{"compound": "calcite calcium carbonate", "system": "copper dopant on a calcium site, 25% Cu", "method": "PBE+U", "net magnetic moment of the simulation cell (spin only) [Bohr magnetons]": 1, "largest single-site spin moment (m_max) [Bohr magnetons]": 0.718}
{"compound": "Ge2N4Si", "space_group": "#11", "system": "gallium dopant on a silicon site, 1 in 4", "method": "DFT (PBE)", "remark": "doubtful: the moment doesn't fit the electron count, so bands are partly filled on this k-mesh", "net magnetic moment of the simulation cell (spin only) [Bohr magnetons]": 0.778, "largest single-site spin moment (m_max) [Bohr magnetons]": 0.173}
{"compound": "HfO8Zr3", "space_group": "#38", "system": "neutral missing zirconium atom (site 2 of 2), 24-atom cell", "method": "DFT-LDA", "remark": "doubtful: the moment doesn't fit the electron count, so bands are partly filled on this k-mesh", "net magnetic moment of the simulation cell (spin only) [Bohr magnetons]": 2.125, "largest single-site spin moment (m_max) [Bohr magnetons]": 0.522}
{"compound": "Li2TaNbO6", "space_group": "R3", "system": "neutral Li vacancy (site 1 of 2), 40-atom cell", "method": "DFT (PBEsol)", "net magnetic moment of the simulation cell (spin only) [Bohr magnetons]": 1, "largest single-site spin moment (m_max) [Bohr magnetons]": 0.113}
{"compound": "O6Pb2SnTi", "space_group": "#160", "system": "indium dopant on a lead site (site 2 of 2), 1 in 6", "method": "DFT (PBEsol)", "remark": "doubtful", "net magnetic moment of the simulation cell (spin only) [Bohr magnetons]": 0.125, "largest single-site spin moment (m_max) [Bohr magnetons]": 0.050}
{"compound": "wurtzite ZnS", "space_group": "P63mc", "system": "As substituting for S, 1 in 18", "method": "DFT (PBE)", "remark": "doubtful: the moment doesn't fit the electron count, so bands are partly filled on this k-mesh", "net magnetic moment of the simulation cell (spin only) [Bohr magnetons]": 0.788, "largest single-site spin moment (m_max) [Bohr magnetons]": 0.142}
{"compound": "HgSe2Zn", "space_group": "#156", "system": "bismuth dopant on a selenium site (next to 3 Hg and 1 Zn), 1 in 16", "method": "HSE06 hybrid DFT", "remark": "doubtful", "net magnetic moment of the simulation cell (spin only) [Bohr magnetons]": 0.015, "largest single-site spin moment (m_max) [Bohr magnetons]": 0.005}
{"compound": "MnNbO4", "space_group": "#65", "system": "hafnium dopant on a manganese site, 1 in 4", "method": "DFT (PBE)", "remark": "not the ground state", "net magnetic moment of the simulation cell (spin only) [Bohr magnetons]": 13, "largest single-site spin moment (m_max) [Bohr magnetons]": 3.908}
{"compound": "As2Fe2K", "space_group": "#139", "system": "platinum dopant on an iron site, 1 in 10", "method": "DFT (PBEsol)", "remark": "doubtful", "net magnetic moment of the simulation cell (spin only) [Bohr magnetons]": 2.527}
{"compound": "CaHfNi10", "space_group": "#191", "system": "cadmium dopant on a nickel site (site 1 of 3), 10% Cd", "method": "DFT (PBEsol)", "remark": "doubtful", "net magnetic moment of the simulation cell (spin only) [Bohr magnetons]": 1.715}
{"compound": "AsCa2Cl", "space_group": "#156", "system": "neutral missing arsenic atom, 36-atom cell", "method": "DFT (PBEsol)", "net magnetic moment of the simulation cell (spin only) [Bohr magnetons]": 0.998, "largest single-site spin moment (m_max) [Bohr magnetons]": 0.027}
{"compound": "GeO8SiTh2", "space_group": "#119", "system": "indium dopant on a germanium site, 1 in 4", "method": "r2SCAN+D3(BJ)-ATM", "net magnetic moment of the simulation cell (spin only) [Bohr magnetons]": 1, "largest single-site spin moment (m_max) [Bohr magnetons]": 0.049}
{"compound": "NaLiNb2O6", "space_group": "R3", "system": "Sn substituting for Nb (3-fold site), 1 in 8", "method": "DFT (PBEsol)", "net magnetic moment of the simulation cell (spin only) [Bohr magnetons]": 1, "largest single-site spin moment (m_max) [Bohr magnetons]": 0.160}
{"compound": "Ge3N8Si3", "space_group": "#6", "system": "bismuth dopant on a germanium site (site 2 of 3), 1 in 6", "method": "PW91", "remark": "doubtful", "net magnetic moment of the simulation cell (spin only) [Bohr magnetons]": 0.500, "largest single-site spin moment (m_max) [Bohr magnetons]": 0.093}
{"compound": "Ga2NAs", "space_group": "P-4m2", "system": "neutral Ga-on-As antisite, 32-atom cell", "method": "PBE+D3(BJ)", "remark": "doubtful: the moment doesn't fit the electron count, so bands are partly filled on this k-mesh", "net magnetic moment of the simulation cell (spin only) [Bohr magnetons]": 0.649, "largest single-site spin moment (m_max) [Bohr magnetons]": 0.192}
{"compound": "Al4Cu3LiO8", "space_group": "#5", "system": "lead dopant on an aluminum site (site 1 of 3), 1 in 8", "method": "DFT (PBEsol)", "net magnetic moment of the simulation cell (spin only) [Bohr magnetons]": 1, "largest single-site spin moment (m_max) [Bohr magnetons]": 0.342}
{"compound": "MgV2O6", "space_group": "C2/m", "system": "neutral V vacancy, 27-atom cell", "method": "DFT (PBEsol)", "net magnetic moment of the simulation cell (spin only) [Bohr magnetons]": 1, "largest single-site spin moment (m_max) [Bohr magnetons]": 0.976}
{"compound": "Sb2SeTe2", "space_group": "#160", "system": "titanium dopant on an antimony site (next to 3 Se and 3 Te), 1 in 14", "method": "r2SCAN+D3(BJ)", "net magnetic moment of the simulation cell (spin only) [Bohr magnetons]": 1.001, "largest single-site spin moment (m_max) [Bohr magnetons]": 0.831}
{"compound": "AlGaN2", "space_group": "#156", "system": "zinc dopant on a gallium site, 1 in 9", "method": "RPBE", "remark": "doubtful: the moment doesn't fit the electron count, so bands are partly filled on this k-mesh", "net magnetic moment of the simulation cell (spin only) [Bohr magnetons]": 0.824, "largest single-site spin moment (m_max) [Bohr magnetons]": 0.151}
{"compound": "wurtzite-derived magnesium germanium nitride", "system": "carbon dopant on a nitrogen site (site 2 of 2), 12.5% C", "method": "DFT (PBEsol)", "net magnetic moment of the simulation cell (spin only) [Bohr magnetons]": 1, "largest single-site spin moment (m_max) [Bohr magnetons]": 0.541}
{"compound": "ferroelectric lithium niobate", "space_group": "#161", "system": "neutral lithium on the niobium site, 40-atom cell", "method": "SCAN", "net magnetic moment of the simulation cell (spin only) [Bohr magnetons]": 4, "largest single-site spin moment (m_max) [Bohr magnetons]": 0.819}
{"compound": "beta-silicon nitride", "space_group": "#176", "system": "antimony dopant on a silicon site, 1 in 12", "method": "DFT (PBEsol)", "remark": "doubtful", "net magnetic moment of the simulation cell (spin only) [Bohr magnetons]": 0.333, "largest single-site spin moment (m_max) [Bohr magnetons]": 0.069}
{"compound": "CdMnTe2", "space_group": "#8", "system": "neutral missing tellurium atom (next to 1 Cd and 3 Mn), 32-atom cell", "method": "DFT-LDA", "net magnetic moment of the simulation cell (spin only) [Bohr magnetons]": 0.000, "largest single-site spin moment (m_max) [Bohr magnetons]": 4.559}
{"compound": "HfN2OSi", "space_group": "#4", "system": "bismuth dopant on a silicon site, 1 in 6", "method": "DFT (PBEsol)", "net magnetic moment of the simulation cell (spin only) [Bohr magnetons]": 0.999, "largest single-site spin moment (m_max) [Bohr magnetons]": 0.241}